CaPt3S4 in Pm-3n, #223 by r2SCAN meta-GGA => heat of formation -0.95 eV/atom
ordered In0.4Al0.6As in Cmc21, #36 by r2SCANh => heat of formation -0.55 eV/atom
CdAsP in I212121, #24 by HSE06 hybrid DFT => heat of formation -0.13 eV/atom
NbTcS4 in Pm, #6 by HSE06+D3 => heat of formation -1.06 eV/atom
Ba2Cu3 in R-3m, #166 by r2SCAN+rVV10 => heat of formation 0.01 eV/atom
Sc2O3 (scandium sesquioxide) in Pbcn, #60 by r2SCAN meta-GGA => heat of formation -3.79 eV/atom [expt.: Sc2O3 (cubic, Ia-3): formation enthalpy -1908.3 kJ/mol (298 K)]
InNb3S6 in P6322, #182 by r2SCAN meta-GGA => heat of formation -1.19 eV/atom
Ag2AuRhS4 in Pbam, #55 by r2SCAN meta-GGA => heat of formation -0.29 eV/atom
LiMgB2H in R3m, #160 by DFT (PBEsol) => heat of formation -0.15 eV/atom
WFeB in Pnma, #62 by r2SCAN meta-GGA => heat of formation -0.30 eV/atom
CsIn2SbAs in Pnma, #62 by r2SCAN+rVV10 => heat of formation -0.41 eV/atom
AcVO4 in P21/c, #14 by r2SCAN meta-GGA => heat of formation -3.33 eV/atom
NaCa2SbO in P4/mmm by r2SCAN+rVV10 => heat of formation -1.88 eV/atom
Cs3CuSn4 in Pmmn by HSE06 hybrid DFT => heat of formation -0.27 eV/atom
ZrGeO4 (zirconium orthogermanate) in Cmmm, #65 by r2SCAN meta-GGA => heat of formation -2.65 eV/atom
LuCu2O4 in C2/c by r2SCAN+U => heat of formation -1.91 eV/atom